According to MACE-MPA-0 (machine-learned potential), HfSc2MnRu2 (I4/mmm, tetragonal) has a G_VRH of 61.44 GPa, a Hill Young's modulus E_H of 152.2 GPa, a highest zone-center phonon frequency of the computed cell of 265.9 cm^-1, an enthalpy of mixing ΔH_mix from the P4/mmm end members Sc3MnRu2 and Hf3MnRu2 of 5.596 meV/atom, a polycrystalline Poisson's ratio ν (Hill average) of 0.239 and a longitudinal sound speed in the polycrystalline material of 4.556 km s⁻¹.
According to r2SCAN, Y10FeNiTe8 (P4/m, tetragonal) has a mass per unit volume of 5.875 g cm⁻³, a mean nearest-neighbour distance of 2.838 Å, a unit-cell edge length a of 9.677 Å, a length of lattice vector c of 6.110 Å, an average distance from Ni to its 4 nearest neighbors of 2.640 Å and an average distance from Fe to its 4 nearest neighbors of 2.529 Å.
According to HSE06, ZnCd3Hg2O6 (Cm, monoclinic) has a formation energy of -0.8 eV/atom.
According to PET-OMat-S (machine-learned potential), a neutral Te vacancy (next to 2 Hg, 1 Pb and 3 Sn) in Pb2Sn3HgTe6 (P-1, triclinic) (36-atom supercell, referenced to the pure elements) has a formation energy E_f of 0.4 eV.
According to HSEsol, the (010) surface of TiW3 (Immm) (8.9 Å film) has an electronic DOS in a window of about ±0.2 eV centered on the Fermi energy of 0.729 states/eV per atom.
According to rVV10, Sn substituting for Bi (site 3 of 4) in BiBr (P-1) (1 in 16) (remark: doubtful) has a total spin moment per cell of 0.333 Bohr magnetons and a largest atomic spin magnetic moment of 0.071 Bohr magnetons.
At the r2SCAN level, a neutral In vacancy (12-fold site) in Ca3In4Ge2 (P31m, trigonal) (supercell of 27 atoms) shows an electronic DOS in a window of about ±0.4 eV centered on the Fermi energy of 0.297 states/eV per atom.
At the HSE06 level, a neutral Se vacancy (site 5 of 5) in Hg3Zn5S3Se5 (P3m1, trigonal) (48-atom supercell, referenced to the pure elements) shows a formation energy E_f of 3.8 eV.
According to r2SCAN, DyPtSb (F-43m) has a theoretical E_g of 0.0 eV.
According to PBEsol, Fe2Co2Ni5Au3 (Cm, monoclinic) has a formation energy of 0.1 eV/atom.
According to LDA, VZnGa2(100) (I-4m2, tetragonal) (t_film = 7.3 Å) (remark: doubtful: it includes the strain energy of another functional's geometry) has an E_surf of 2.3 J m-2.
According to HSE03, MgLaSn (P6_3/mmc, hexagonal) has an electronic DOS in a window of about ±0.4 eV centered on the Fermi energy of 0.458 states/eV per atom.
At the r2SCAN level, Ca3Pt4Si2(010) (C2/m, monoclinic) (t_film = 4.2 Å) shows an E_surf of 1.1 J m-2.
At the SCAN level, a neutral Ge-on-Nb antisite defect in ZrNbCGe (P-3m1, trigonal) (32-atom supercell, referenced to the pure elements) (remark: doubtful: it includes the strain energy of another functional's geometry) shows a formation energy E_f of 4.5 eV.
At the HSEsol level, Rh4CoNi5(110) (C2/m, monoclinic) (t_film = 10.5 Å) shows a largest atomic spin magnetic moment of 2.343 Bohr magnetons.
According to HSE06, a (110) slab of Cs2Rh2NiS4 (≈8-Å-thick layer with the outermost S substituted by Se, indices in the ordered crystal's lattice basis) has a work function φ of 3.8 eV.
According to PBEsol, AgBSe2 (I-42d, tetragonal) has a highest zone-center phonon frequency of the computed cell of 579.8 cm^-1.
At the PET-OMat-S (machine-learned potential) level, MgCd4Se5 (I-4, tetragonal) shows a bulk modulus B_0 of 45 GPa.
At the HSE06 level, Fe5Ga(100) (C2/m, monoclinic) (t_film = 13.8 Å) (remark: doubtful: it includes the strain energy of another functional's geometry) shows an E_surf of 2.1 J m-2.
At the BEEF-vdW level, Mo on the Hf site (13-fold site) in Hf3Cu (P4/mmm, tetragonal) (site fraction 1/24) shows an electronic DOS in a window of about ±0.4 eV centered on the Fermi energy of 0.924 states/eV per atom.
At the SevenNet-0 (machine-learned potential) level, Au on the Cu site (6-fold site) in SrPtCu4 (P-6m2, hexagonal) (site fraction 1/24) shows an energy of substitution of -0.4 eV.
According to LAK, Pb3S2Se(100) (P2_1/m, monoclinic) (t_film = 14.6 Å) has an electron affinity (EA) of 3.7 eV.
According to PET-OMat-S (machine-learned potential), Ru2Co5Cu5 (P3m1, trigonal) has a bulk modulus B_0 of 173 GPa.
According to PET-MAD-S 1.6 (machine-learned potential), SrMg2Cu2Sn2 (R-3m, rhombohedral) has a bulk modulus B_0 of 51 GPa.
At the r2SCAN level, a neutral As vacancy (site 3 of 4) in In2PAs (P3m1, trigonal) (supercell of 48 atoms) shows a largest atomic spin magnetic moment of 0.091 Bohr magnetons.
According to BEEF-vdW, Au4In7Bi (P-43m, cubic) (remark: doubtful) has an electronic DOS in a window of about ±0.4 eV centered on the Fermi energy of 0.344 states/eV per atom.
According to PBEsol+DMFT, Hf2MoO6 (C2/m, monoclinic) has a highest long-lived on-site d-electron moment in the paramagnetic (PM) phase of 1.769 Bohr magnetons and a largest instantaneous d-electron local moment of 2.175 Bohr magnetons.
At the LDA level, SrPdGa2(11-20) (R-3m, rhombohedral) (t_film = 8.6 Å) shows an electronic DOS in a window of about ±0.2 eV centered on the Fermi energy of 0.711 states/eV per atom.
According to PBEsol, SrIrBN (P4/nmm, tetragonal) has a formation energy of -0.8 eV/atom.
According to r2SCAN, Hf on the Pu site in NaCl-type PuSe (site fraction 1/16) has an electronic DOS in a window of about ±0.4 eV centered on the Fermi energy of 1.220 states/eV per atom, a spin polarization near the Fermi level of 80.60 %, a total spin moment per cell of 85.87 Bohr magnetons and a largest atomic spin magnetic moment of 5.235 Bohr magnetons.
At the MN15 level, Si on the As site in InGa3P3As (R3m, rhombohedral) (site fraction 1/4) shows a theoretical occupied-unoccupied gap of 0.000 eV.
According to PBEsol, a neutral As vacancy (site 1 of 2) in Ga4As3Sb (I-42m, tetragonal) (supercell of 32 atoms) has a theoretical occupied-unoccupied gap of 0.000 eV.